Relaxed structures from a DFT study of La on Zr's site next to Y on Zr's site in ZrO2 (P21/c)

They can include metastable forms and reference structures, such as a clean host or a free molecule. Learned potentials proposed many of the starting structures, and made any amorphous part.

A periodic cell (LaO96YZr46), relaxed in HSE06:
144
Lattice="-4.2653 -10.3944 -5.2491 4.2653 -10.3944 5.2491 -11.1837 5.1972 5.2491" pbc="T T T"
Zr -3.334 -10.07 -3.646
O -4.952 -9.053 -2.705
O -4.466 -11.739 -2.46
O -4.477 -6.54 -2.512
O -2.593 -9.458 -1.852
O -2.528 -4.454 -1.879
O -2.579 -14.699 -1.829
O -7.771 -9.513 -1.81
Zr -6.061 -10.598 -1.506
Zr -6.02 -5.372 -1.534
Zr -8.952 -7.997 -1.091
Zr -3.834 -7.985 -1.071
Zr -3.79 -13.234 -1.043
O -2.063 -17.357 -0.833
O -7.221 -12.134 -0.835
O -2.123 -12.076 -0.784
O -12.452 -6.901 -0.803
O -7.239 -6.885 -0.803
O -2.09 -6.937 -0.789
O -1.252 -1.799 -0.593
O -0.224 -14.322 -0.151
O -5.393 -14.336 -0.081
O -0.231 -9.16 -0.126
O -10.539 -9.125 -0.128
O -5.409 -9.126 -0.113
O -5.401 -3.956 -0.07
O -0.2 -4.048 -0.054
O -10.516 -3.943 -0.121
O -0.129 -19.473 -0.024
O -4.941 -11.653 0.124
O -10.096 -6.465 0.112
O -4.905 -6.468 0.114
O 0.004 -1.436 0.065
O -3.062 -13.897 0.8
O -8.213 -8.656 0.792
O -3.079 -8.693 0.788
O -13.272 -3.505 0.794
O -8.214 -3.477 0.805
O -3.009 -3.494 0.96
Zr -1.346 -17.961 1.099
Zr -6.492 -12.776 1.105
Zr -1.363 -12.772 1.086
Zr -11.666 -7.589 1.081
Zr -6.5 -7.564 1.09
Zr -1.37 -7.569 1.107
Zr -11.578 -2.391 1.103
Zr -6.479 -2.385 1.08
Zr -1.356 -2.509 1.39
Zr 0.934 -15.402 1.513
Zr -9.4 -10.159 1.521
Zr -4.285 -10.176 1.524
Zr 0.819 -10.186 1.501
Zr -9.396 -4.982 1.52
Zr -4.279 -4.984 1.54
Zr 0.923 -5.028 1.534
Zr -4.262 0.247 1.531
Zr -4.267 -15.384 1.55
O -2.542 -16.473 1.815
O -7.682 -11.258 1.801
O -2.654 -11.319 1.832
O -12.909 -6.115 1.824
O -7.697 -6.087 1.832
O -7.674 -0.882 1.824
O -2.53 -0.889 1.799
O -2.549 -6.093 1.855
O -0.676 -14.286 2.428
O -5.827 -14.252 2.524
O -10.974 -9.047 2.49
O -5.854 -9.04 2.509
O -0.767 -9.016 2.483
O -10.964 -3.882 2.513
O -5.825 -3.857 2.52
O -5.824 1.337 2.512
O -0.371 -11.605 2.596
O -0.639 -3.929 2.621
O -10.481 -11.677 2.747
O -5.385 -11.725 2.747
O -10.539 -6.532 2.718
O -5.368 -6.525 2.731
O -10.459 -1.369 2.746
O -5.348 -1.339 2.741
O -5.36 -16.928 2.753
O -0.21 -6.524 2.758
O -8.643 -14.715 3.432
O -3.489 -14.697 3.421
O -8.639 -9.491 3.401
O -3.548 -9.496 3.427
O -8.646 -4.321 3.423
O -8.634 0.872 3.414
O 1.421 -9.614 3.463
O -3.516 -4.346 3.469
Zr -6.943 -15.811 3.732
Zr -12.061 -10.609 3.725
Zr -6.926 -10.59 3.711
Zr -1.849 -10.571 3.707
Zr -12.068 -5.432 3.71
Zr -6.933 -5.41 3.724
Zr -12.045 -0.284 3.721
Zr -6.91 -0.228 3.708
Zr -1.806 -5.444 3.765
Zr -4.69 -13.208 4.146
La 0.646 -13.043 4.081
Zr -9.845 -8.017 4.145
Zr 0.419 -8.005 4.15
Zr -4.69 -2.823 4.144
Zr -9.851 2.306 4.1
Zr -9.778 -13.164 4.164
Zr -4.726 -8 4.157
Zr -9.827 -2.843 4.172
O -8.089 -12.1 4.441
O -2.987 -12.109 4.446
O -8.119 -1.718 4.442
O -8.141 -6.888 4.474
O -2.998 -6.925 4.467
O -6.271 -9.128 5.134
O -1.147 -9.076 5.131
O -6.255 -3.935 5.116
O -10.966 -6.479 5.319
O -5.809 -6.454 5.341
O -5.786 -1.251 5.35
O -10.94 -11.652 5.36
O -5.776 -11.652 5.361
O -0.732 -11.54 5.391
O -0.666 -6.456 5.38
O -10.923 -1.343 5.392
O -9.069 -8.732 6.015
O -3.934 -3.464 6.048
O -9.105 1.707 6.029
O -3.954 -8.675 6.058
O 1.207 -8.672 6.057
O -9.043 -3.531 6.087
Zr -7.343 -2.347 6.314
Zr -7.384 -7.569 6.357
Zr -2.229 -7.59 6.352
Zr -5.122 -10.189 6.761
Zr -5.092 -4.99 6.752
O -8.53 -11.348 7.048
O -8.747 -6.251 7.129
O -3.385 -6.058 7.062
O -8.543 -0.884 7.061
O -6.579 -3.739 7.692
O -6.705 -9.092 7.759
O -6.184 -6.552 7.914
Y -7.774 -5.143 8.806

A periodic cell (LaO96YZr46, charge -2), relaxed in HSE06:
144
Lattice="-4.2653 -10.3944 -5.2491 4.2653 -10.3944 5.2491 -11.1837 5.1972 5.2491" pbc="T T T"
Zr -3.344 -10.152 -3.674
O -4.958 -9.054 -2.653
O -4.498 -11.732 -2.459
O -4.489 -6.54 -2.499
O -2.629 -14.692 -1.831
O -7.775 -9.513 -1.823
O -2.619 -9.526 -1.776
O -2.649 -4.357 -1.802
Zr -6.047 -10.604 -1.513
Zr -6.059 -5.416 -1.535
Zr -3.822 -13.205 -1.09
Zr -8.959 -8.011 -1.094
Zr -3.831 -8.016 -1.08
O -2.092 -17.325 -0.806
O -7.239 -12.11 -0.808
O -2.118 -12.102 -0.79
O -12.367 -6.945 -0.811
O -7.239 -6.921 -0.807
O -2.106 -6.925 -0.805
O -5.392 -14.319 -0.116
O -0.248 -14.28 -0.135
O -10.52 -9.139 -0.12
O -5.406 -9.138 -0.086
O -0.239 -9.127 -0.127
O -0.231 -3.958 -0.109
O -10.497 -3.939 -0.112
O -5.402 -3.948 -0.119
O -0.162 -19.419 0.125
O -4.927 -11.654 0.138
O -10.057 -6.467 0.127
O -4.925 -6.466 0.112
O -3.068 -13.877 0.806
O -8.206 -8.665 0.806
O -3.096 -8.662 0.815
O -8.195 -3.468 0.812
O -13.213 -3.551 0.894
O -3.1 -3.502 0.862
Zr -1.325 -17.967 1.119
Zr -6.497 -12.767 1.102
Zr -1.347 -12.779 1.09
Zr -11.639 -7.575 1.093
Zr -6.494 -7.579 1.098
Zr -1.366 -7.57 1.095
Zr -11.607 -2.378 1.121
Zr -6.484 -2.372 1.09
Zr -1.348 -2.403 1.116
Zr -4.262 -15.366 1.54
Zr 0.897 -15.357 1.527
Zr -9.412 -10.174 1.532
Zr -4.257 -10.177 1.538
Zr 0.859 -10.166 1.48
Zr -9.392 -4.978 1.527
Zr -4.271 -4.992 1.526
Zr 0.893 -4.981 1.517
Zr -4.24 0.225 1.519
O -2.559 -16.461 1.832
O -7.692 -11.28 1.83
O -2.551 -11.282 1.819
O -7.663 -6.057 1.798
O -2.544 -6.075 1.825
O -7.662 -0.865 1.815
O -2.521 -0.864 1.812
O -12.82 -6.114 1.86
O -0.689 -14.267 2.495
O -5.82 -14.241 2.511
O -10.974 -9.017 2.506
O -5.819 -9.041 2.512
O -0.82 -9.048 2.465
O -10.936 -3.868 2.532
O -5.819 -3.856 2.489
O -0.687 -3.873 2.516
O -5.82 1.336 2.505
O -5.34 -16.935 2.747
O -5.36 -11.721 2.746
O -0.228 -11.744 2.724
O -10.565 -11.603 2.677
O -10.479 -6.517 2.742
O -5.354 -6.536 2.729
O -0.227 -6.522 2.74
O -5.348 -1.333 2.729
O -10.501 -1.335 2.752
O 1.414 -9.469 3.342
O -8.621 -14.817 3.392
O -3.507 -14.706 3.437
O -8.649 -9.516 3.417
O -3.525 -9.54 3.446
O -8.63 -4.313 3.427
O -3.518 -4.339 3.446
O -8.64 0.887 3.419
Zr -6.936 -15.81 3.715
Zr -12.102 -10.596 3.723
Zr -6.902 -10.59 3.732
Zr -1.775 -10.604 3.705
Zr -12.074 -5.428 3.721
Zr -6.921 -5.414 3.713
Zr -1.796 -5.406 3.725
Zr -12.091 -0.225 3.719
Zr -6.921 -0.211 3.708
Zr -9.836 -8.013 4.139
Zr -4.689 -8.007 4.149
Zr 0.411 -7.977 4.147
Zr -4.692 -2.816 4.137
Zr -4.691 -13.195 4.164
Zr 0.441 -13.23 4.169
Y -9.79 -13.134 4.157
Zr -9.834 -2.82 4.154
Zr -9.846 2.379 4.151
O -2.953 -12.123 4.436
O -8.092 -6.95 4.388
O -2.958 -6.94 4.422
O -8.124 -1.698 4.425
O 2.142 -12.286 4.506
O -7.977 -12.059 4.506
O -6.256 -9.125 5.138
O -1.123 -9.128 5.133
O -6.247 -3.927 5.074
O -10.983 -6.46 5.335
O -5.79 -6.452 5.318
O -5.786 -1.259 5.339
O -11.017 -11.555 5.395
O -5.7 -11.642 5.39
O -0.645 -11.65 5.36
O -0.668 -6.438 5.373
O -10.963 -1.273 5.364
O -10.864 3.85 5.49
O -9.084 -8.705 6.027
O 1.214 -8.684 6.039
O -9.087 -3.477 6.031
O -3.926 -3.47 6.033
O -9.058 1.67 6.036
O -3.94 -8.666 6.051
Zr -7.368 -7.566 6.328
Zr -2.218 -7.583 6.346
Zr -7.363 -2.349 6.325
Zr -5.131 -10.164 6.782
Zr -5.106 -4.982 6.753
O -8.646 -6.122 6.908
O -3.354 -6.066 7.019
O -8.578 -11.288 7.084
O -8.623 -0.909 7.081
O -6.612 -3.771 7.614
O -6.736 -9.09 7.763
O -6.131 -6.625 7.882
La -7.818 -5.321 9.015

A periodic cell (LaO96YZr46), relaxed in DD-r2SCAN (20.6% exact exchange):
144
Lattice="-4.2734 -10.3983 -5.2344 4.2734 -10.3983 5.2344 -11.1317 5.1992 5.2344" pbc="T T T"
Zr -3.343 -10.081 -3.639
O -4.955 -9.052 -2.693
O -4.449 -11.743 -2.464
O -4.465 -6.546 -2.514
O -2.598 -14.737 -1.796
O -7.775 -9.547 -1.781
O -2.613 -9.493 -1.824
O -2.557 -4.491 -1.837
Zr -6.047 -10.596 -1.505
Zr -6.001 -5.362 -1.531
Zr -8.928 -7.994 -1.09
Zr -3.825 -7.983 -1.071
Zr -3.785 -13.233 -1.039
O -2.033 -17.406 -0.865
O -7.176 -12.174 -0.869
O -2.097 -12.111 -0.81
O -2.06 -6.975 -0.815
O -12.397 -6.932 -0.828
O -7.199 -6.913 -0.829
O -1.22 -1.816 -0.613
O -5.386 -14.347 -0.074
O -0.23 -14.329 -0.145
O -0.236 -9.163 -0.118
O -10.516 -9.131 -0.122
O -5.399 -9.13 -0.109
O -5.384 -3.954 -0.069
O -10.493 -3.946 -0.115
O -0.135 -19.48 -0.017
O -0.214 -4.048 -0.039
O -4.919 -11.655 0.115
O -10.058 -6.464 0.104
O -4.882 -6.463 0.105
O 0.021 -1.426 0.061
O -3.073 -13.87 0.822
O -3.088 -8.662 0.812
O -8.205 -8.628 0.812
O -13.251 -3.473 0.817
O -8.203 -3.452 0.823
O -3.02 -3.452 0.989
Zr -1.335 -17.972 1.096
Zr -6.467 -12.786 1.1
Zr -1.354 -12.783 1.082
Zr -11.625 -7.597 1.077
Zr -6.474 -7.569 1.084
Zr -1.358 -7.576 1.102
Zr -11.538 -2.394 1.1
Zr -6.451 -2.391 1.072
Zr -1.338 -2.511 1.384
Zr -4.248 -15.396 1.544
Zr 0.936 -15.412 1.51
Zr -9.365 -10.166 1.514
Zr -4.27 -10.183 1.519
Zr 0.82 -10.195 1.499
Zr -9.364 -4.987 1.515
Zr -4.257 -4.986 1.53
Zr 0.925 -5.034 1.533
Zr -4.241 0.24 1.523
O -2.503 -16.446 1.778
O -2.622 -11.292 1.797
O -7.629 -11.23 1.767
O -12.842 -6.087 1.792
O -7.647 -6.06 1.803
O -2.509 -6.06 1.82
O -7.626 -0.854 1.795
O -2.487 -0.855 1.762
O -0.668 -14.287 2.427
O -5.806 -14.254 2.522
O -10.94 -9.048 2.49
O -5.836 -9.037 2.508
O -0.758 -9.016 2.481
O -10.929 -3.879 2.512
O -5.804 -3.855 2.515
O -5.802 1.34 2.51
O -0.363 -11.616 2.581
O -0.633 -3.925 2.622
O -5.327 -16.937 2.737
O -10.43 -11.683 2.73
O -5.351 -11.732 2.732
O -10.488 -6.536 2.705
O -5.332 -6.529 2.715
O -0.19 -6.53 2.744
O -10.411 -1.372 2.733
O -5.314 -1.341 2.724
O -8.624 -14.747 3.446
O -3.483 -14.731 3.433
O -8.618 -9.52 3.415
O -3.548 -9.53 3.443
O -8.626 -4.348 3.436
O -8.619 0.845 3.431
O 1.393 -9.671 3.499
O -3.517 -4.382 3.485
Zr -6.906 -15.811 3.72
Zr -12.008 -10.608 3.713
Zr -6.889 -10.587 3.7
Zr -1.827 -10.571 3.698
Zr -12.017 -5.427 3.698
Zr -6.894 -5.405 3.711
Zr -11.994 -0.277 3.714
Zr -6.874 -0.222 3.696
Zr -1.785 -5.442 3.755
Zr -9.734 -13.163 4.149
Zr -4.66 -13.207 4.132
La 0.687 -13.026 4.059
Zr -9.8 -8.013 4.134
Zr -4.696 -7.997 4.143
Zr 0.435 -8.007 4.138
Zr -4.659 -2.818 4.127
Zr -9.81 2.316 4.089
Zr -9.783 -2.838 4.16
O -8.025 -12.133 4.401
O -2.942 -12.14 4.407
O -2.949 -6.961 4.427
O -8.082 -6.912 4.443
O -8.059 -1.746 4.408
O -6.241 -9.132 5.127
O -1.131 -9.083 5.123
O -6.223 -3.937 5.107
O -10.879 -11.651 5.338
O -5.731 -11.652 5.339
O -10.905 -6.475 5.299
O -5.764 -6.451 5.321
O -5.738 -1.248 5.326
O -0.704 -11.542 5.367
O -0.634 -6.459 5.357
O -10.86 -1.337 5.37
O -9.04 -8.705 6.027
O -9.08 1.74 6.038
O -3.941 -8.646 6.069
O 1.205 -8.639 6.068
O -9.009 -3.51 6.102
O -3.92 -3.431 6.054
Zr -7.333 -7.575 6.34
Zr -2.197 -7.599 6.335
Zr -7.293 -2.351 6.297
Zr -5.082 -10.197 6.743
Zr -5.051 -4.994 6.732
O -8.453 -11.313 7.002
O -3.325 -6.027 7.014
O -8.468 -0.852 7.014
O -8.685 -6.238 7.103
O -6.666 -9.089 7.747
O -6.533 -3.735 7.675
O -6.13 -6.551 7.889
Y -7.725 -5.134 8.79

A periodic cell (LaO96YZr46, charge -2), relaxed in DD-r2SCAN (20.6% exact exchange):
144
Lattice="-4.2734 -10.3983 -5.2344 4.2734 -10.3983 5.2344 -11.1317 5.1992 5.2344" pbc="T T T"
Zr -3.349 -10.163 -3.662
O -4.961 -9.053 -2.64
O -4.486 -11.738 -2.459
O -4.478 -6.546 -2.498
O -2.649 -14.732 -1.796
O -7.779 -9.549 -1.792
O -2.673 -4.397 -1.767
O -2.638 -9.561 -1.744
Zr -6.033 -10.603 -1.509
Zr -6.044 -5.412 -1.53
Zr -3.815 -13.205 -1.086
Zr -8.937 -8.009 -1.09
Zr -3.823 -8.014 -1.077
O -2.06 -17.377 -0.839
O -7.196 -12.148 -0.835
O -2.092 -12.137 -0.813
O -12.31 -6.979 -0.832
O -7.198 -6.954 -0.83
O -2.079 -6.96 -0.831
O -5.383 -14.329 -0.107
O -0.253 -14.29 -0.126
O -10.495 -9.146 -0.111
O -5.397 -9.145 -0.079
O -0.244 -9.134 -0.12
O -5.392 -3.952 -0.111
O -0.235 -3.964 -0.098
O -10.471 -3.945 -0.103
O -0.162 -19.43 0.132
O -4.903 -11.656 0.13
O -10.018 -6.466 0.12
O -4.902 -6.464 0.106
O -3.078 -13.851 0.831
O -8.199 -8.635 0.831
O -3.104 -8.632 0.838
O -8.186 -3.44 0.837
O -13.192 -3.519 0.923
O -3.114 -3.46 0.893
Zr -1.316 -17.978 1.118
Zr -6.47 -12.777 1.1
Zr -1.337 -12.791 1.088
Zr -11.597 -7.585 1.091
Zr -6.467 -7.586 1.097
Zr -1.355 -7.576 1.09
Zr -11.563 -2.383 1.118
Zr -6.458 -2.378 1.088
Zr -1.338 -2.41 1.112
Zr -4.246 -15.377 1.536
Zr 0.9 -15.369 1.525
Zr -9.376 -10.183 1.527
Zr -4.237 -10.185 1.533
Zr 0.861 -10.178 1.478
Zr -9.357 -4.986 1.524
Zr -4.252 -4.997 1.523
Zr 0.896 -4.988 1.515
Zr -4.222 0.221 1.514
O -2.521 -16.435 1.799
O -2.514 -11.255 1.788
O -7.635 -11.249 1.795
O -12.754 -6.087 1.831
O -7.611 -6.029 1.77
O -2.506 -6.042 1.793
O -7.61 -0.836 1.787
O -2.479 -0.829 1.771
O -0.684 -14.272 2.496
O -5.8 -14.243 2.513
O -10.939 -9.022 2.508
O -5.796 -9.041 2.513
O -0.816 -9.041 2.463
O -10.899 -3.868 2.531
O -5.8 -3.854 2.49
O -0.681 -3.869 2.517
O -5.799 1.341 2.506
O -5.306 -16.944 2.733
O -0.212 -11.757 2.707
O -5.322 -11.728 2.732
O -10.513 -11.612 2.665
O -10.429 -6.525 2.728
O -5.318 -6.541 2.716
O -0.206 -6.526 2.726
O -10.45 -1.338 2.74
O -5.312 -1.336 2.714
O -8.609 -14.858 3.413
O -8.63 -9.553 3.437
O 1.371 -9.54 3.381
O -8.612 -4.346 3.448
O -8.619 0.859 3.435
O -3.503 -14.741 3.454
O -3.518 -9.571 3.46
O -3.515 -4.374 3.465
Zr -6.898 -15.81 3.707
Zr -12.047 -10.597 3.712
Zr -6.864 -10.591 3.723
Zr -1.751 -10.602 3.696
Zr -12.023 -5.425 3.711
Zr -6.885 -5.411 3.705
Zr -1.774 -5.403 3.716
Zr -12.04 -0.218 3.709
Zr -6.883 -0.206 3.699
Y -9.745 -13.137 4.146
Zr -9.79 -8.012 4.129
Zr -4.657 -8.006 4.137
Zr 0.426 -7.977 4.134
Zr -9.79 -2.815 4.145
Zr -4.662 -2.813 4.125
Zr -9.802 2.387 4.141
Zr -4.661 -13.194 4.153
Zr 0.456 -13.229 4.156
O -2.905 -12.155 4.4
O -8.028 -6.985 4.35
O -2.91 -6.971 4.385
O -8.061 -1.73 4.389
O 2.187 -12.337 4.458
O -7.901 -12.108 4.458
O -6.223 -9.13 5.132
O -1.109 -9.133 5.127
O -6.215 -3.931 5.069
O -0.612 -11.65 5.337
O -10.922 -6.462 5.315
O -5.744 -6.451 5.299
O -10.901 -1.271 5.342
O -5.738 -1.257 5.318
O -10.957 -11.559 5.375
O -5.651 -11.639 5.37
O -0.636 -6.439 5.351
O -10.801 3.854 5.467
O -9.054 -8.675 6.039
O -3.911 -3.44 6.043
O -9.026 1.699 6.046
O 1.21 -8.651 6.051
O -3.923 -8.639 6.059
O -9.061 -3.445 6.051
Zr -7.318 -7.574 6.312
Zr -2.185 -7.589 6.33
Zr -7.312 -2.355 6.309
Zr -5.065 -4.989 6.736
Zr -5.088 -10.171 6.766
O -8.569 -6.087 6.857
O -8.501 -11.259 7.036
O -3.294 -6.034 6.974
O -8.546 -0.877 7.036
O -6.567 -3.769 7.6
O -6.691 -9.089 7.75
O -6.077 -6.63 7.857
La -7.767 -5.315 8.995

A periodic cell (LaO96YZr46), relaxed in r2SCAN:
144
Lattice="-4.2817 -10.4501 -5.2588 4.2817 -10.4501 5.2588 -11.1779 5.2251 5.2588" pbc="T T T"
Zr -3.35 -10.125 -3.656
O -4.974 -9.096 -2.705
O -4.458 -11.802 -2.473
O -4.474 -6.578 -2.524
O -2.605 -14.812 -1.8
O -7.801 -9.598 -1.785
O -2.62 -9.542 -1.827
O -2.565 -4.514 -1.842
Zr -6.064 -10.654 -1.509
Zr -6.02 -5.394 -1.537
Zr -8.961 -8.038 -1.097
Zr -3.841 -8.026 -1.077
Zr -3.798 -13.303 -1.046
O -2.041 -17.49 -0.871
O -7.202 -12.237 -0.875
O -2.103 -12.174 -0.818
O -12.438 -6.972 -0.837
O -7.223 -6.952 -0.837
O -2.067 -7.012 -0.824
O -1.235 -1.835 -0.629
O -5.408 -14.419 -0.076
O -0.234 -14.401 -0.145
O -10.557 -9.178 -0.123
O -5.422 -9.177 -0.109
O -0.242 -9.21 -0.12
O -10.534 -3.966 -0.116
O -5.407 -3.974 -0.07
O -0.139 -19.576 -0.018
O -0.216 -4.072 -0.042
O -4.933 -11.712 0.116
O -10.09 -6.495 0.106
O -4.897 -6.494 0.106
O 0.029 -1.433 0.064
O -3.086 -13.935 0.832
O -8.237 -8.668 0.822
O -3.101 -8.702 0.82
O -13.299 -3.485 0.827
O -8.235 -3.465 0.832
O -3.033 -3.469 0.998
Zr -1.34 -18.057 1.103
Zr -6.489 -12.845 1.107
Zr -1.358 -12.842 1.089
Zr -11.667 -7.631 1.084
Zr -6.497 -7.603 1.091
Zr -1.363 -7.609 1.109
Zr -11.577 -2.4 1.107
Zr -6.476 -2.398 1.081
Zr -1.342 -2.515 1.389
Zr -4.268 -15.468 1.549
Zr 0.935 -15.483 1.515
Zr -9.402 -10.213 1.519
Zr -4.289 -10.229 1.524
Zr 0.822 -10.24 1.504
Zr 0.924 -5.055 1.538
Zr -9.401 -5.008 1.519
Zr -4.277 -5.008 1.537
Zr -4.259 0.246 1.529
O -2.516 -16.525 1.783
O -7.658 -11.283 1.771
O -2.63 -11.343 1.801
O -12.892 -6.116 1.794
O -7.675 -6.086 1.805
O -2.522 -6.088 1.825
O -7.656 -0.856 1.798
O -2.5 -0.858 1.769
O -0.679 -14.357 2.439
O -5.834 -14.324 2.533
O -10.985 -9.092 2.5
O -5.863 -9.082 2.519
O -0.766 -9.06 2.493
O -10.975 -3.898 2.523
O -5.832 -3.874 2.526
O -5.829 1.347 2.521
O -0.359 -11.675 2.597
O -0.643 -3.945 2.631
O -5.369 -11.791 2.745
O -10.468 -11.742 2.744
O -10.526 -6.569 2.718
O -5.351 -6.562 2.728
O -10.448 -1.379 2.746
O -5.334 -1.35 2.738
O -5.346 -17.022 2.751
O -0.191 -6.563 2.757
O -8.654 -9.573 3.437
O -8.661 -14.825 3.468
O -3.501 -14.808 3.455
O 1.401 -9.716 3.515
O -3.565 -9.581 3.464
O -8.662 -4.374 3.457
O -3.535 -4.408 3.508
O -8.654 0.845 3.451
Zr -6.934 -15.894 3.74
Zr -12.054 -10.665 3.733
Zr -6.915 -10.644 3.72
Zr -1.836 -10.627 3.718
Zr -12.062 -5.459 3.718
Zr -6.922 -5.436 3.73
Zr -12.04 -0.282 3.733
Zr -6.901 -0.228 3.715
Zr -1.795 -5.473 3.774
Zr -4.684 -13.278 4.15
La 0.674 -13.101 4.084
Zr -4.683 -2.837 4.146
Zr -9.853 2.323 4.106
Zr -9.775 -13.232 4.168
Zr -9.842 -8.058 4.151
Zr -4.72 -8.041 4.161
Zr 0.43 -8.05 4.154
Zr -9.826 -2.856 4.177
O -8.058 -12.196 4.416
O -2.956 -12.205 4.422
O -2.965 -6.999 4.442
O -8.093 -1.758 4.423
O -8.114 -6.954 4.454
O -6.273 -9.178 5.149
O -1.144 -9.129 5.145
O -6.256 -3.959 5.13
O -10.946 -6.507 5.325
O -5.786 -6.483 5.346
O -10.921 -11.708 5.364
O -5.753 -11.709 5.364
O -0.71 -11.601 5.394
O -0.639 -6.49 5.383
O -10.903 -1.345 5.396
O -5.762 -1.254 5.352
O -9.081 -8.743 6.061
O -3.962 -8.686 6.101
O 1.203 -8.68 6.099
O -9.05 -3.522 6.132
O -3.942 -3.445 6.087
O -9.12 1.751 6.07
Zr -7.327 -2.359 6.328
Zr -7.364 -7.607 6.37
Zr -2.21 -7.632 6.366
Zr -5.111 -10.242 6.773
Zr -5.079 -5.015 6.761
O -8.492 -11.365 7.029
O -3.345 -6.054 7.041
O -8.508 -0.853 7.043
O -8.715 -6.255 7.121
O -6.57 -3.754 7.711
O -6.704 -9.135 7.781
O -6.156 -6.585 7.927
Y -7.758 -5.165 8.833

A periodic cell (LaO96YZr46, charge -2), relaxed in r2SCAN:
144
Lattice="-4.2817 -10.4501 -5.2588 4.2817 -10.4501 5.2588 -11.1779 5.2251 5.2588" pbc="T T T"
Zr -3.358 -10.21 -3.682
O -4.979 -9.098 -2.654
O -4.495 -11.797 -2.471
O -4.487 -6.579 -2.509
O -2.656 -14.808 -1.8
O -7.804 -9.599 -1.796
O -2.679 -4.421 -1.772
O -2.646 -9.612 -1.749
Zr -6.051 -10.66 -1.514
Zr -6.062 -5.444 -1.535
Zr -3.829 -13.275 -1.094
Zr -8.969 -8.053 -1.097
Zr -3.837 -8.058 -1.085
O -2.066 -17.466 -0.847
O -7.221 -12.211 -0.843
O -2.098 -12.201 -0.821
O -12.353 -7.016 -0.84
O -7.223 -6.991 -0.839
O -2.085 -6.998 -0.84
O -5.406 -14.401 -0.109
O -0.257 -14.363 -0.127
O -10.535 -9.193 -0.112
O -5.42 -9.191 -0.081
O -0.249 -9.181 -0.121
O -10.512 -3.965 -0.104
O -5.415 -3.972 -0.113
O -0.239 -3.984 -0.1
O -0.168 -19.528 0.128
O -4.917 -11.713 0.131
O -10.051 -6.498 0.122
O -4.916 -6.496 0.107
O -3.09 -13.917 0.839
O -8.229 -8.676 0.84
O -3.116 -8.673 0.845
O -8.217 -3.455 0.845
O -13.242 -3.533 0.93
O -3.125 -3.475 0.901
Zr -1.321 -18.065 1.125
Zr -1.341 -12.851 1.095
Zr -6.492 -12.836 1.107
Zr -11.637 -7.618 1.098
Zr -6.489 -7.619 1.104
Zr -1.359 -7.609 1.097
Zr -11.604 -2.391 1.125
Zr -6.481 -2.385 1.095
Zr -1.342 -2.417 1.119
Zr -4.264 -15.449 1.541
Zr 0.9 -15.441 1.53
Zr -9.413 -10.23 1.532
Zr -4.255 -10.231 1.538
Zr 0.86 -10.224 1.483
Zr -9.395 -5.006 1.529
Zr -4.272 -5.017 1.527
Zr 0.896 -5.008 1.52
Zr -4.241 0.226 1.519
O -2.532 -16.514 1.803
O -7.664 -11.302 1.799
O -2.525 -11.308 1.791
O -12.8 -6.113 1.834
O -7.64 -6.057 1.774
O -2.518 -6.07 1.797
O -7.639 -0.838 1.792
O -2.49 -0.83 1.776
O -5.827 -14.313 2.524
O -0.693 -14.342 2.507
O -10.984 -9.066 2.519
O -5.823 -9.086 2.523
O -0.825 -9.085 2.475
O -10.944 -3.886 2.542
O -5.827 -3.873 2.502
O -0.69 -3.888 2.528
O -5.826 1.348 2.517
O -5.325 -17.029 2.747
O -5.34 -11.787 2.745
O -0.213 -11.816 2.721
O -10.55 -11.671 2.68
O -10.466 -6.558 2.742
O -5.336 -6.574 2.729
O -0.207 -6.559 2.739
O -5.331 -1.344 2.728
O -10.487 -1.346 2.753
O -8.645 -14.934 3.433
O 1.373 -9.591 3.401
O -3.519 -14.817 3.474
O -8.664 -9.603 3.457
O -3.533 -9.621 3.48
O -8.647 -4.37 3.468
O -3.532 -4.397 3.485
O -8.654 0.86 3.456
Zr -6.927 -15.893 3.726
Zr -12.094 -10.654 3.732
Zr -1.76 -10.659 3.715
Zr -6.89 -10.648 3.742
Zr -12.069 -5.456 3.731
Zr -6.912 -5.442 3.724
Zr -1.783 -5.434 3.735
Zr -12.085 -0.224 3.729
Zr -6.911 -0.212 3.719
Zr -9.831 -8.057 4.146
Zr -4.685 -2.831 4.143
Zr -4.685 -13.264 4.17
Zr 0.451 -13.299 4.173
Y -9.788 -13.206 4.165
Zr -4.681 -8.05 4.154
Zr 0.42 -8.021 4.151
Zr -9.832 -2.834 4.162
Zr -9.844 2.395 4.159
O -2.922 -12.217 4.416
O -8.063 -7.021 4.368
O -2.926 -7.008 4.401
O -8.095 -1.742 4.406
O 2.189 -12.398 4.476
O -7.936 -12.173 4.474
O -6.247 -3.952 5.093
O -6.255 -9.176 5.155
O -1.123 -9.179 5.15
O -10.963 -6.494 5.342
O -5.767 -6.483 5.325
O -5.762 -1.263 5.345
O -5.675 -11.696 5.395
O -0.618 -11.708 5.363
O -10.998 -11.618 5.4
O -0.641 -6.47 5.377
O -10.943 -1.276 5.368
O -10.843 3.874 5.493
O -9.093 -8.716 6.071
O -3.944 -8.68 6.091
O 1.205 -8.69 6.085
O -9.1 -3.461 6.083
O -3.932 -3.455 6.076
O -9.065 1.711 6.079
Zr -7.349 -7.608 6.343
Zr -7.346 -2.362 6.341
Zr -2.198 -7.623 6.362
Zr -5.116 -10.217 6.796
Zr -5.093 -5.01 6.765
O -8.608 -6.116 6.887
O -3.316 -6.062 7.002
O -8.54 -11.313 7.064
O -8.586 -0.879 7.065
O -6.604 -3.787 7.637
O -6.729 -9.134 7.786
O -6.104 -6.664 7.894
La -7.803 -5.347 9.035
